First-principles data

Task: estimate the PBEsol ΔSCF on r2SCAN+rVV10 geometries result for an O atom (bonded to H and C) of intact adsorbed HCOOH on bare α-Al2O3(0001) (coverage 0.73 per nm²) (remark: at best metastable, as a reacted form is lower; less sure, as electrons probably drifted into a level that the hole pulls down).
Answer: O 1s core ionization energy (relative to the vacuum level of the surface with no adsorbate, calibrated using one experimental peak) 541.23 eV and O 1s binding energy shift relative to the substrate peak 5.76 eV

Q: What does DFT (r2SCAN) give for an N-Si2Al dangling bond near the polar Al0.25Ga0.75N/Si3N4 interfaces (1.1 Å into the amorphous Si3N4 from interface 1, the metal face, (0001), of Al0.25Ga0.75N against Si3N4) (remark: one site in one model; the glass itself may hold the carrier; the carrier is trapped on other atoms nearby; the same calculation in HSE06 missed its lab check)?
A: The ε(0/-1) − E_VBM, Al0.25Ga0.75N is 0.91 eV.

Q: What does r2SCAN+rVV10 give for 1L PtSe2 on 1L HfS2 in parallel orientation with AbC BcA registry (sites lettered from the bottom, anions in capitals, strained to a common lattice) (remark: not checked against measurements)?
A: The VBM with respect to the top-side vacuum level (at 0.16 of the way from Γ to M) is -5.885 eV, the layer-resolved VBM weight (layer 1, numbered bottom to top) is 0.00 %, the layer-resolved VBM weight (layer 2, numbered bottom to top) is 100 %, the CBM at M vs. vacuum (top surface) is -5.063 eV, the layer 1 contribution to the CBM (layers counted from the bottom) is 99 % and the layer 2 contribution to the CBM (layers counted from the bottom) is 1 %.

Task: estimate the PBE0-D3(BJ) on r2SCAN+rVV10 geometries result for the reaction Si-O + HF → Si-F + H-O of one molecule with one Si-O bond in amorphous Al2SiO5 (at one 1.7 Å bond picked as typical, with the attacked Si bonded to 4 O, and the leaving O to 2 Si and 1 Al at angles of 92° and 139° to the bond) (remark: barely checked against measurements; a learned potential made the glass; other bonds change too; probably about 0.2 eV too low, to judge by coupled cluster on molecules; the search is unsure in glasses with a metal; includes the molecule's move from another atom, where it may react more easily).
Answer: activation barrier ΔE‡ referenced to the molecule's most stable precursor state at the bond 1.38 eV

Task: estimate the ωB97M-V/SMD//B3LYP-D4 result for the aqueous cleavage of the Al-O bond of [Al(OH)3-OSi(OH)3]⁻ (a cluster model of a silicate of Al) by HF (3 further explicit waters, etchant at 1 mol/L, a path on which the metal first binds the new group) (remark: this method missed its lab check; the metal has fewer neighbors than in many solids, so may react far more easily than its film; the metal may hold too few waters; ωB97M-V's barriers on metals are below measured ones; forms with a further bridge, which can be much lower, were left out).
Answer: ΔG‡ at 25 °C (maximum rise in G from the reactants or any prior minimum) 67.6 kJ/mol and log10 k (Eyring, per bond, k in s⁻¹, 25 °C, 1 M etchant) 0.9

Task: estimate the r2SCAN+rVV10 result for H2O adsorbed on amorphous SiO2 with 4.1 Si-CH3 per nm² (coverage 0.69 per nm², intact) (remark: not checked against measurements; one small patch, and a learned potential made the glass).
Answer: E_slab+ads − E_slab − E_ads,free -0.43 eV

Task: estimate the PBE0-D3(BJ) result for the gas-phase reaction SnCl3(NC4H8) → SnCl3 + NC4H8 (NC4H8: pyrrolidino).
Answer: R(Sn-N_LG) in the reactant, LG = leaving group 1.992 Å, total Mayer-Wiberg bond order to the leaving ligand 0.83, relaxed stretching force constant of the bond being broken 277 N/m, q_Bader(leaving ligand) in the reactant -0.42 e and electronic dissociation energy with fragments kept at their geometries in the reactant 256 kJ/mol

Q: What does transition-state theory on r2SCAN+rVV10 give for the reaction GeH4(g) → GeH3* + H* (dissociative adsorption; GeH3 goes to the Ge atom and H to the Ga atom) at the two atoms of one dimer (bare Ge and bare Ga) on clean Ge(001)-2×1 (2.56 nm² cell) (remark: this method missed its lab check on barriers; a lower path may exist)?
A: The common logarithm of the barrier-crossing frequency per free site, in s⁻¹, from the gas at 1 Torr and 300 °C is -1.0, the common logarithm of the barrier-crossing frequency per free site, in s⁻¹, from the gas at 1 Torr and 400 °C is -0.3, the common logarithm of the barrier-crossing frequency per free site, in s⁻¹, from the gas at 1 Torr and 500 °C is 0.2, the common logarithm of the rate constant in s⁻¹ for the adsorbed reactant to cross the barrier at 300 °C is 5.1, the common logarithm of the rate constant in s⁻¹ for the adsorbed reactant to cross the barrier at 400 °C is 6.1 and the common logarithm of the rate constant in s⁻¹ for the adsorbed reactant to cross the barrier at 500 °C is 6.9.